First-principles data

compound  case  theory  remark  result
clean Ru(0001)  reaction [C4H7O]* + Ru(dmbd)(CO)3 → [C4H7O]Ru(dmbd)(CO)2* + CO (Ru(dmbd)(CO)3 = tricarbonyl(2,3-dimethylbutadiene)ruthenium) at a full inhibitor layer of butanal (bound by butanal → C4H7O* + ½ H2; 3.8 per nm²), simulation cell cross-section 1.57 nm²  r2SCAN+rVV10  not checked against measurements; a spectator ligand has slipped on or left its metal  ΔE, separated reactants → separated products 2.25 eV
the reaction TiBr4* + Si* → TiBr3* + SiBr* on Si-terminated C49-TiSi2(021) (axes a < c < b)  -  rev-vdW-DF2  this method puts whole depositions too far uphill; the surface itself rearranges  reaction energy at infinite separation of the adsorbed species -1.34 eV
4H-SiC(000-1), with one F on each top C atom  etch step F2(g) → F (near the surface, with no covalent bond to it) + F (on its neighbour Si), with the surface's C-Si parted (the first reaction of F2 near the C-Si back bond of (*Si)3CF), 0.98 nm^2 surface supercell  HSE06-D3(BJ)//r2SCAN+rVV10  not checked against measurements; its electronic state is in doubt; on the hexagonally stacked one of this polytype's two terraces  E(product) − E(separated reactants) 0.31 eV
hydrogenated amorphous silicon carbon nitride (SiCN:H) with 21 at.% H (model composition Si46N32C26H28)  reaction Si-C + H2O → Si-OH + H-C of one molecule with one Si-C bond, lowest-lying among such bonds considered  r2SCAN on r2SCAN+rVV10 geometries  the same calculation in r2SCAN+rVV10 missed its lab check on reaction energies; the glass is a bond-switching model; this glass's gap and easiest reactions may be those of defects  net reaction energy E_rxn (reference: molecule in vacuum and empty glass matrix, negative values favorable) -1.61 eV
Langmuir–Hinshelwood step MoO2Cl2* + SiH3* → MoO2Cl* + SiH3Cl* on Mo(321)  -  optB88-vdW//rev-vdW-DF2  this method puts whole depositions too far uphill  reaction energy at infinite separation of the adsorbed species 1.12 eV
the reaction hfac* → CHC(CF3)O* + CF3CO* on Ir(111)  hfac: hexafluoroacetylacetonate  r2SCAN+rVV10//rev-vdW-DF2  not checked against measurements  reaction energy at infinite separation of the adsorbed species -0.33 eV
surface reaction NiCl(ads) + H(ads) → Ni(ads) + HCl(ads) on Ni/Si-terminated NiSi(111)  -  optB88-vdW//rev-vdW-DF2  this method puts whole depositions too far uphill  reaction energy at infinite separation of the adsorbed species 1.73 eV
SiH3N(CH3)2(ads) → N(CH3)2(ads) + SiH3(ads) on Mo3Si(110) with Si termination  -  optB88-vdW//rev-vdW-DF2  not checked against measurements  reaction energy at infinite separation of the adsorbed species 0.46 eV
the reaction Mo((CH3)3CN)(NH)* → Mo((CH3)3CN)* + NH* on Mo/N-terminated β-Mo2N(001)  -  rev-vdW-DF2  this method puts whole depositions too far uphill; the program warned about an electronic state  reaction energy at infinite separation of the adsorbed species 0.88 eV
C2H6(ads) → C2H5(ads) + H(ads) on Si-terminated RhSi(011) (MnP type, axes b < a < c)  -  optB88-vdW//rev-vdW-DF2  not checked against measurements  reaction energy at infinite separation of the adsorbed species -0.32 eV
amorphous SiO2 surface bearing 4.1 OH groups per nm²  reaction O-[C4H12NSi]* + Hf(MeCp)2Me(OMe) → O-Hf(MeCp)2(OMe)* + [C4H12NSi]Me (Hf(MeCp)2Me(OMe) = methoxo(methyl)bis(methylcyclopentadienyl)hafnium) at a full inhibitor layer of bis(dimethylamino)dimethylsilane (bound by SiMe2(NMe2)2 + H* → SiC4H12N* + C2H7N; 2.1 per nm²), simulation cell cross-section 1.45 nm²  HSE06-D3(BJ)//r2SCAN+rVV10  not checked against measurements; one patch of a glass that a learned potential made; the slab has a lower form  ΔE, separated reactants → adsorbed products -0.17 eV; ΔE, separated reactants → separated products -0.23 eV
AlF2I(ads) → AlFI(ads) + F(ads) on Al-terminated Al3Ti(110)  -  RPBE//rev-vdW-DF2  this method puts whole depositions too far uphill  reaction energy at infinite separation of the adsorbed species 0.42 eV
amorphous MoO3 surface bearing 4.1 OH groups per square nanometer, a model of the native oxide on Mo metal  reaction O-H* + MoO2Cl2 → O-MoO2Cl* + HCl at a full inhibitor layer of (dimethylamino)trimethylsilane (bound by SiMe3(NMe2) + H* → SiC3H9* + C2H7N; 2.7 per nm²), less one molecule per cell,, simulation cell cross-section 1.46 nm²  r2SCAN+rVV10  not checked against measurements; a structure isn't fully relaxed; one patch of a glass that a learned potential made  ΔE, separated reactants → separated products 0.20 eV
CCHCHCC(ads) → CHCC(ads) + CHC(ads) on mixed-terminated (Al/Ni) NiAl(110)  -  RPBE//rev-vdW-DF2  not checked against measurements  reaction energy at infinite separation of the adsorbed species 1.15 eV
Si(001)-(2×1):H surface, apart from the reacting sites  reaction SiH2CH3* → SiH* + CH4(g) (elimination from an adsorbed fragment; the group's CH3 leaves with one of its own H atoms) at the two atoms of one dimer (Ge-SiH2CH3 and Ge-H), periodic surface cell, 2.36 nm²  RPBE//r2SCAN+rVV10  not checked against measurements  ΔE to the non-interacting products (reaction energy) 1.47 eV; ΔE_rxn (adsorbed products, before desorption) 1.55 eV; E_des (product) -0.08 eV
clean W(110)  reaction Hf(NEtMe)4 → C12H31HfN4* + H* (by C-H scission; Hf(NEtMe)4 = tetrakis(ethylmethylamido)hafnium) at a full inhibitor layer of acetylacetone (enol) (bound by Hacac → C5H7O2* + ½ H2; 2.7 per nm²), simulation cell cross-section 1.48 nm²  optB88-vdW//r2SCAN+rVV10  not checked against measurements; a product has no bond to the surface, and might desorb  ΔE, separated reactants → adsorbed products -0.24 eV